1. N at the symmetric [1-210] tilt grain boundary with (10-13) boundary plane in hcp Ru, one solute atom per 0.67 nm²: RPBE (remark: the same calculation in r2SCAN missed its lab check) E_seg,min (from a bulk Ru interstitial site, negative if bound) -1.26 eV